Calculated properties

Formula	Space group	Case	Theory	Remark	Result
amorphous gallium zinc oxide with an atomic Ga:Zn ratio of 1:2	-	Zn atom (with a share of the trapped electrons; neighbours O at 2.01 and 2.05 Å; nearest metal Zn at 2.43 Å; 2.66 Å from the defect) at interstitial H (charge -1; as a hydroxyl; nearest metals Ga at 2.5 Å, Zn at 2.6 Å, Ga at 2.7 Å, Zn at 2.7 Å and Zn at 2.7 Å)	r2SCAN meta-GGA	such values missed their lab check; a learned potential made the glass; metals trap two of the electrons, and in HSE06 such forms are almost never as stable as charge +1	quadrupole coupling C_Q of ⁶⁷Zn 33.3 MHz; field-gradient asymmetry η 0.22
(101) surface of α-cristobalite SiO2 bearing 2.4 trimethylsiloxy and 2.4 OH groups per square nanometer	-	C atom (in a molecule with no bond to the surface; bonded to 2 N) of intact adsorbed 1,3-dimethylimidazol-2-ylidene, 0.61 nm⁻² coverage	r2SCAN ΔSCF on r2SCAN+rVV10 geometries	its lab check passed, but had no case like this; one of several forms of this termination	core-level C 1s binding energy (from the vacuum level of the adsorbate-free surface, calibrated to one measured line) 290.28 eV
monoclinic hafnium oxide	P2_1/c, monoclinic	Ti_Hf-Li_i associate, charge -1, spin 1, about C1 symmetry, nucleus: Ti with 7 O at 2.09 to 2.38 Å and 1 Li at 2.31 Å, part of the defect and with the most spin	DD-PBE0 on HSE06 geometries	not checked against measurements; the sign means little, as η is near 1	quadrupole coupling eQVzz/h of ⁴⁷Ti 23.2 MHz
hydrated F⁻ cleaving the Si-Si bond of SiH3-SiH3, a cluster model of silicon	-	+1 explicit H2O, [etchant] = 1 M, associative route	r2SCAN-D4/SMD//B3LYP-D4	this method missed its lab check; no saddle was found, so a constrained structure stands in for it; in ωB97M-V/SMD it lies below a neighboring minimum, so is no barrier from that side; with so few waters the separated reactants lie too high, so the etchant seems too reactive	Gibbs energy of the second transition state relative to the separated reactants (Si-Si breaks, 25 °C) 43.9 kJ/mol
platinum substituting for silicon with added hydrogen close to the interface between Si3N4 and Si(001)	-	3.9 Å deep in Si, measured from interface 1	HSE06 hybrid DFT	one site in one model; not checked against measurements	binding energy (positive if bound) relative to interstitial H 8.5 Å into the Si (Fermi level at the VBM of Si) 0.75 eV; binding energy (positive if bound) relative to interstitial H 8.5 Å into the Si (Fermi level at mid-gap of Si) 1.12 eV; binding energy (positive if bound) relative to interstitial H 8.5 Å into the Si (Fermi level at the CBM of Si) 1.49 eV
amorphous Ga-Zn oxide (Ga:Zn = 5:1)	-	H atom (neighbours Ga at 1.52 Å (which has 3 O); nearest O at 2.62 and 2.70 Å) at an O vacancy holding one H (charge 0; as H on metal; the missing O was bonded to 3 Ga; nearest metals Ga at 1.5 Å, Ga at 2.9 Å, Ga at 3.1 Å, Ga at 3.2 Å and Ga at 3.3 Å)	r2SCAN meta-GGA	a learned potential made the glass; this form is never the stable one in HSE06	net s spin on the atom (in its PAW sphere) 0.000 electrons
rutile (titanium dioxide)	-	substitutional vanadium on the Ti site, charge 0, spin 1/2, about C2v symmetry, nucleus: Ti with 6 O at 1.90 to 2.01 Å, 2.92 Å from the atom with the most spin, mean of 2 alike	r2SCAN on HSE06 geometries	hardly checked against measurements for such a metal; its structure isn't quite that of the measured centre; in a test radical the isotropic part was over 25% off the all-electron value	isotropic ⁴⁷Ti hyperfine coupling a -6.01 MHz; axial ⁴⁷Ti hyperfine coupling b (A∥ = a + 2b) 0.07 MHz
the aqueous cleavage of the Ti-O bond of Ti(OH)3-OTi(OH)3 (a cluster model of TiO2) by H2PO4⁻	-	3 further explicit waters, etchant at 1 mol/L, a path on which the metal first binds the new group	PBE0-D3(BJ)/SMD//B3LYP-D4	this method missed its lab check; includes the metal's uptake of water; the metal may hold too few waters; forms with a further bridge, which can be much lower, were left out	Gibbs energy of the reactant complex relative to the separated reactants (25 °C) -0.6 kJ/mol; Gibbs energy of the intermediate relative to the separated reactants (with the bond whole and a new group other than water on the metal, 25 °C) -31.9 kJ/mol; Gibbs energy of the second transition state relative to the separated reactants (Ti-O breaks, 25 °C) 19.6 kJ/mol; Gibbs energy of the product complex relative to the separated reactants (25 °C) 2.6 kJ/mol
clean monoclinic ZrO2(001)	-	ordered monolayer of the amine C6H7N (R-NH2 → RNH2*, R = phenyl), molecular coverage 3.73 nm⁻², 1 per periodic cell	rev-vdW-DF2	this kind of calculation missed its lab check; such changes were mostly too negative; the surface may rebuild to a lower form	change in work function on coating (the step in the vacuum level, with no band bending) -1.67 eV
a 3-atom Sn cluster on bare RuAl(110)	-	lowest heaped or upright form	DFT (PBEsol)	-	shortest Sn-Sn distance within the cluster 2.84 Å; shortest distance to a surface Ru atom 2.56 Å; net Bader charge on the cluster 0.42 e; net Hirshfeld spin moment on the cluster 0.6 μB; adhesion energy against the free cluster frozen in this shape (positive if bound) 6.19 eV
defect complex V_O + 2 F near the heterointerface of an amorphous ZrO2 film on amorphous SiO2	-	0.3 angstroms inside the ZrO2 (amorphous) from interface 1	HSE06 hybrid DFT	one site in one model; not checked against measurements	binding energy (positive if bound) relative to 2 free F atoms (charge 0 before and after) 10.80 eV; binding energy (positive if bound) relative to 2 free F atoms (Fermi level at the CBM of amorphous ZrO2) 10.80 eV
Si(100)(2×1)-Br (one Br atop each dimer atom) with 5.1 F per nm² substituted for Br	-	removal of one surface atom as SiF(g), 1.18 nm² surface cell	r2SCAN+rVV10	not checked against measurements; an upper bound	removal energy (at the easiest site found, with any ligands taken from the surface) 6.06 eV